First-principles data

## α-Al₂O₃(11̄02) (hydroxylated, terminal OH: 4.1 nm⁻², bridging OH: 4.1 nm⁻²), gain peak (mostly the bend of OH bonded to three Al) in the infrared difference spectrum (after less before, reacting groups only, field normal to the surface, 20 cm-1 line width) of the step O-H* + SiMe3(NMe2) → O-SiMe3* + HNMe2, lateral cell size 1.2 nm²
r2SCAN+rVV10 results
remark: not checked against measurements; the product may have lower forms
integrated absorption intensity A gained per cell, as for one IR line of equal height: 54 km/mol

## a-In–Ga–Zn–O with cation ratio In:Ga:Zn = 4:1:1, Zn atom (bonded to 4 O at 1.85 to 2.03 Å), defect-free quenched configuration #7
r2SCAN with semicore states results
remark: such values missed their lab check; a learned potential made the glass
C_Q(⁶⁷Zn): -27.8 MHz

## aminated monoclinic HfO2(001), with 3.8 bridging NH2 and 3.8 bridging OH per nm², C atom (in C5HF6O2; bonded to 3 F and C; one of 2 alike) of reacted hexafluoroacetylacetone (enol) (split into C5HF6O2 (on Hf) and H (on O)), coverage 0.95 per nm²
HSE06 ΔSCF on r2SCAN+rVV10 geometries results
remark: its lab check passed, but had no case like this; the surface is metastable, as it has a lower form; other products may be lower; less sure, as electrons probably drifted into a level that the hole pulls down
EB(C 1s) (adsorbate-free surface E_vac = 0, calibrated to one experimental line): 297.11 eV

## product complex of the gas-phase ligand exchange MoO2(acac)2 + SiH2Cl2 → MoO2(acac)Cl + SiH2ClOC(CH3)(CHC(CH3)(O)), singlet; acac: acetylacetonate
PBE0-D3(BJ)//ωB97X-D3(BJ) results
remark: not checked against measurements
H(298 K) − ΣH(free reactants, 298 K): -34.9 kJ/mol

## AlN, layered hexagonal, buckling suppressed by constraint, cation-site dopants Sr (8.33%) and Ge (8.33%), zero external stress, random alloy modelled by one Al₄₀Sr₄Ge₄N₄₈ SQS
r2SCAN+rVV10 results
mean Bader net atomic charge on aluminum: 2.51 e
mean Bader net atomic charge on strontium: 1.36 e
mean Bader net atomic charge on germanium: 2.10 e
mean Bader net atomic charge on nitrogen: -2.38 e

## polar orthorhombic (Pca21) Hf0.5Zr0.5O2 with Se on 1.56% of the anion sites, stress-free, one quasi-random Hf16Zr16O63Se cell
r2SCAN+rVV10 results
mean Bader net atomic charge on hafnium: 2.72 e
mean Bader net atomic charge on zirconium: 2.68 e
mean Bader net atomic charge on oxygen: -1.35 e
mean Bader net atomic charge on selenium: -1.03 e

## a-In–Ga–Zn–O with cation ratio In:Ga:Zn = 3:1:2, In atom (neighbours O at 2.08, 2.16, 2.20 and 2.29 Å; H at 1.79 Å; nearest metal In at 3.01 Å; 1.79 Å from the defect) at an O vacancy holding two H (charge 0; as two H on metals; the missing O was bonded to 4 In; nearest metals In at 2.1 Å, In at 2.2 Å, In at 2.5 Å, In at 2.5 Å and Ga at 3.6 Å)
r2SCAN ΔSCF results
remark: not checked against measurements; a learned potential made the glass
In 3d XPS binding energy shift vs. the mean over In atoms in the defect-free film: 0.20 eV

## diamond cubic silicon, carbon interstitial, overall spin moment 1 μB when the defect charge is +1, 0 μB when it is 0
HISS results
remark: such values missed their lab check
vertical emission energy for radiative capture of an electron by the defect in charge state +1: 0.77 eV
Franck-Condon photoionization energy for electron release from charge 0: 1.04 eV
Eem^vert (h⁺ capture, initial q = 0): 0.38 eV
vertical photoionization energy for hole emission from charge state +1: 0.66 eV

## β-Si₃N₄(101̄0) with a mixed termination of 4.5 NH₂ nm⁻² and 4.5 NH nm⁻², etch step (*N)3Si(NH2) + HF(g) → (*N)2SiF(NH2) + *NH (HF breaking the Si-N back bond), periodic slab with a lateral area of 1.32 nm²
r2SCAN+rVV10 results
ΔZPE‡ (relative to the adsorbed state): 0.00 eV
zero-point energy correction to the TS energy with respect to the isolated reactants: 0.05 eV
zero-point energy correction to the adsorption energy prior to reaction: 0.06 eV
ΔZPE of reaction, from isolated reactants to product: 0.11 eV

## aqueous cleavage of the Si-H bond of SiH(CH3)2-H (a cluster model of hydrogen-rich SiC or SiCO) by F⁻, extra explicit waters: 3, etchant: 1 M, mechanism: associative
r2SCAN-D4/SMD//B3LYP-D4 results
remark: this method missed its lab check; a structure keeps a stray imaginary mode
Gibbs free energy of the first intermediate (adduct) relative to the separated reactants at 25 °C: 83.9 kJ/mol

## pristine Mo(110), C atom (bonded to 3 H and C) of intact adsorbed HNEtMe, coverage = 0.89/nm2
PBEsol ΔSCF on r2SCAN+rVV10 geometries results
remark: not checked against measurements
core-level C 1s binding-energy shift (relative to C bonded to 3 H and C in gaseous HNEtMe, after adding the adsorbate-free surface's work function): -0.98 eV

## Si₃Ge (P-4m2) doped with nitrogen to 3.8×10²⁰ cm⁻³ (3.12% of the germanium sites), ordered alloy, periodic neutral dopants, undoped r2SCAN lattice, site symmetry m, no SOC
TASK on r2SCAN geometries results
remark: not checked against measurements; another form is close in energy, and other methods may prefer it
VBM shift upon doping, with host-core alignment: -0.021 eV
VBM spectral weight: 94 %
projection of the VBM state onto N: 0.9 %
exchange splitting of the valence band maximum (minority minus majority spin): -0.009 eV

## hexagonal lanthana (P3̄m1), oxygen-site vacancy complexed with substitutional yttrium on the lanthanum site, charge -1, spin 1/2, on the O site with 6 La at a mean 2.73 Å, about C1 symmetry, nucleus: La with 7 O at 2.31 to 2.76 Å, 3.96 Å from the atom with the most spin
PBEsol on HSE06 geometries results
remark: this charge is never the stable one; the defect's images may have set the spin's place; the isotropic part lacks core polarization
A_iso(¹³⁹La): 15.0 MHz
b(¹³⁹La) (A∥ = a_iso + 2b): 0.31 MHz

## bare Ru(0001) surface, band of the in-plane vibration of H bonded to three Ru (the higher in wavenumber of 2 such; one mode per cell) at the reacting site before the step C5H5* + H* → CpH (earlier: CpH dissociates at a bond to H), lateral cell size 1.0 nm²
r2SCAN+rVV10 results
remark: not checked against measurements
surface-normal component of the infrared intensity per cell: 0.5 km/mol

## wurtzite aluminum nitride (P6₃mc), nitrogen self-interstitial complexed with substitutional yttrium on the aluminum site, charge +1, spin 1, about C1 symmetry, nucleus: N with 4 Al at 1.85 to 1.91 Å, 3.61 Å from the atom with the most spin
r2SCAN on HSE06 geometries results
remark: in a test radical the isotropic part was over 25% off the all-electron value
isotropic hyperfine parameter A_iso of ¹⁴N: 3.50 MHz
axial part b of the ¹⁴N hyperfine interaction (A∥ = a_iso + 2b): 0.99 MHz

## single Ga adatom supported on a WSe₂ monolayer sheet
PBEsol results
remark: the same calculation in r2SCAN+rVV10 missed its lab check on barriers
lowest-barrier direction's hop activation energy: 0.176 eV

## short-circuited TiB₂(0001)/ZrO₂(001)/TiB₂(0001) capacitor with a polar Pca2_1 film and B-terminated electrodes, single-domain film of 8 cation layers, sharp interfaces, TiB₂ (AlB₂ structure) strained to the film lattice, P relative to cubic fluorite
PBEsol on r2SCAN+rVV10 geometries results
remark: the same calculation in r2SCAN+rVV10 missed its lab check; includes any change in the interface's bonding
change in the interfacial barrier EC − EF on ferroelectric switching (P away from minus toward the electrode): -0.63 eV

## rutile SnO2 (P42/mnm), Ni on Sn's site, in its lowest form at each charge
HSE06 results
remark: the spin is unsure; the supercell may bias an open shell's anisotropy; not checked against measurements
lowest principal value of the elastic dipole tensor for q = -1, EF = E_VBM (positive = expansive): -7.2 eV
elastic dipole tensor, middle principal component, q = -1, EF at VBM, positive if the defect expands the lattice: -5.8 eV
largest principal elastic dipole component, q = -1, Fermi level referenced to and set at the VBM (positive sign for lattice dilation): -5.0 eV

## Ge-H bond oxidation by H₂O₂ with HCl in aqueous solution, GeH₂(SiH₃)-H cluster model of SiGe, one-step oxidation by 1 molar preassociated etchant with 3 added explicit waters
LC-ωPBE-D3(BJ)/SMD//B3LYP-D4 results
remark: this method missed its lab check; B3LYP-D4 and ωB97M-V disagree, so the saddle may be misplaced; ωB97M-V's barriers for Ge and SiGe are far above those from measured etch rates
largest free energy barrier at 25 °C measured from the reactants or any preceding minimum: 149.8 kJ/mol
log10 of the pseudo-first-order Eyring rate constant per bond in s⁻¹ at 25 °C and 1 mol/L preassociated etchant: -13.5

## a-In–Ga–Zn–O with cation ratio In:Ga:Zn = 1:3:6, Zn atom (bonded to 4 O; 3.51 Å from the defect) at interstitial H (charge +1; as a hydroxyl; nearest metals Ga at 2.4 Å, Ga at 2.5 Å, Zn at 2.8 Å, In at 3.4 Å and Zn at 3.5 Å)
r²SCAN results
remark: such values missed their lab check; a learned potential made the glass
C_Q(⁶⁷Zn): 12.8 MHz
η (EFG): 0.88

## W2C (P-31m), N trapped at a vacancy of W, N next to 5 W and 2 C
r²SCAN results
remark: not checked against measurements; the lowest interstitial has a host atom off its site, which may take a high barrier to reach; in the undisturbed crystal it would dissolve less, bind to vacancies more strongly and perhaps move faster
binding energy of interstitial nitrogen to the vacancy excluding ZPE (positive for attraction): 0.97 eV
binding energy Eb between the vacancy and the N interstitial (zero-point vibrations included, positive if binding is favourable): 0.96 eV

## α-cristobalite SiO2(101) with 4.9 single silanols per nm², C atom (in C7H9O3Ru; bonded to 2 H and 2 C) of the adsorbed product of the step O-Ru(EtCp)* + O3 → O-Ru(EtCpO3)* (earlier: Ru(EtCp)(dmpd) binds at O-H and loses dmpd as Hdmpd; dmpd = 2,4-dimethylpentadienyl), coverage 0.61 per nm²
r2SCAN ΔSCF on r2SCAN+rVV10 geometries results
remark: its lab check passed, but had no case like this; the product may have lower forms
EB(C 1s) (adsorbate-free surface E_vac = 0, calibrated to one experimental line): 290.38 eV

## clean germanium (001) surface with a 2×1 reconstruction, neutral Te atom on Ge's site, 1.28 nm² slab cell
RPBE//r2SCAN+rVV10 results
remark: r2SCAN+rVV10 missed its lab check; may include the trapping of the dopant's carrier
segregation energy from layer 9 to layer 2, negative if favorable: -1.60 eV
segregation energy from the ninth to the third atomic layer (under a dimer row), negative if favourable: -1.09 eV
E(layer 4, between dimer rows) − E(layer 9): -0.62 eV
segregation energy to the 6th atomic layer from the 9th (negative = energetically favored): -0.32 eV

## zirconium disilicide (Cmcm), substitutional cobalt on the zirconium site
RPBE on r2SCAN geometries results
remark: not checked against measurements
solution energy of Co relative to bulk Co and bulk Zr: 2.76 eV

## cluster of 4 Zn atoms on a single layer of 1T-HfS₂, unreacted on the surface
PBEsol results
remark: the same calculation in r2SCAN+rVV10 missed its lab check
ΔE(upright or heaped − flat-lying): 0.35 eV

## pristine Ta(110), ordered monolayer of the amine C6H7N (R-NH2 → RNH2*, R = phenyl), 3.72 molecules/nm², 2 per cell
optB88-vdW on rev-vdW-DF2 geometries results
remark: not checked against measurements; noisy by about 0.05 eV
substrate workfunction (WF) before SAM deposition: 5.00 eV

## gas-phase abstraction Rh(MeCp)(chd) + Cl → Rh(cyclo[C(CH2)CHCHCHCH])(chd) + HCl, chd: 1,3-cyclohexadiene
transition-state theory with Eckart tunneling on PW6B95-D3(BJ)//ωB97X-D3(BJ) results
remark: not checked against measurements; in ωB97M-V at 300 °C it's limited by collisions, so only an upper bound; a lower saddle may exist; overstated, as the saddle lies below the reactants; the pair may be trapped as a complex
common logarithm of the high-pressure limiting rate coefficient in cm³ molecule⁻¹ s⁻¹ at 100 °C: -9.4
common logarithm of the high-pressure limiting rate coefficient in cm³ molecule⁻¹ s⁻¹ at 200 °C: -9.4
common logarithm of the high-pressure limiting rate coefficient in cm³ molecule⁻¹ s⁻¹ at 300 °C: -9.3
common logarithm of the high-pressure limiting rate coefficient in cm³ molecule⁻¹ s⁻¹ at 400 °C: -9.3

## amorphous Ga-Zn oxide (Ga:Zn = 2:1), O atom (of a hydroxyl; neighbours Ga at 1.85 Å (which has 4 O), Ga at 2.09 Å (5 O); H at 0.987 Å; 0.99 Å from the defect) at interstitial H (charge +1; as a hydroxyl; nearest metals Ga at 2.3 Å, Ga at 2.4 Å, Ga at 2.6 Å, Zn at 2.6 Å and Zn at 3.0 Å)
LAK with a full core hole on r2SCAN geometries results
remark: such values missed their lab check; a learned potential made the glass
O K-edge absorption onset shift relative to the same atom without the defect: 1.28 eV
E_centroid(with defect) − E_centroid(without defect) for the same atom's O K-edge absorption: 0.41 eV

## Si–Si cleavage through NH₃-assisted water attack on Si(SiH₃)₂(OH)-SiH₃ (a molecular model of silicon) in aqueous solution, with 3 extra water molecules treated explicitly, 1 mol L⁻¹ etchant, direct pathway involving no adduct
ωB97M-V/SMD//B3LYP-D4 results
remark: this method missed its lab check
Eel(reactant complex) − Eel(separated reactants): -46.4 kJ/mol
electronic energy of the first transition state relative to the separated reactants (Si-O forms, Si-Si breaks and H transfer): 6.1 kJ/mol
ΔE_elec of the intermediate (bond ruptured, new substituent on the central atom) relative to infinitely separated reactants: -24.4 kJ/mol
Eel(TS2, H transfer) − Eel(separated reactants): -13.4 kJ/mol
ΔE_elec of the product complex vs. separated reactants: -121.3 kJ/mol

## gaseous Ru(NH2)3, name: triamidoruthenium
G0W0@ωB97X-D3(BJ)//ωB97X-D3(BJ) results
remark: not checked against measurements
binding energy of the occupied level numbered 7 from the HOMO, degenerate sets counted once: 13.5 eV
binding energy of the occupied level numbered 8 from the HOMO, degenerate sets counted once: 16.0 eV
binding energy of the occupied level numbered 9 from the HOMO, degenerate sets counted once: 25.5 eV

## a-InZnO (In:Zn = 2:1), In atom (neighbours O at 2.09, 2.11, 2.11, 2.16 and 2.36 Å; H at 1.98 Å; nearest metal Zn at 3.31 Å; 1.95 Å from the defect) at an O vacancy holding one H (charge +1; as H on metal; the missing O was bonded to 3 In and 1 Zn; nearest metals In at 1.9 Å, In at 2.3 Å, In at 2.3 Å, Zn at 2.7 Å and In at 3.3 Å)
HSE06 on r2SCAN geometries results
remark: such values missed their lab check, which had only other elements; a learned potential made the glass; the sign means little, as η is near 1
¹¹⁵In quadrupole coupling C_Q (eQV_zz/h): 138 MHz
η (EFG): 0.99

## HfSiO4 (I41/amd), B on Si's site next to B on Si's site, charge -1, spin 1/2, about C1 symmetry, nucleus: B with 4 O at 1.44 to 1.63 Å, part of the defect, 1.63 Å from the atom with the most spin
HSE06 results
remark: this charge is never the stable one; in a test radical the isotropic part was over 25% off the all-electron value
¹¹B Fermi contact term A_iso: -13.1 MHz
¹¹B anisotropic hyperfine constant b (A∥ = a + 2b): 2.82 MHz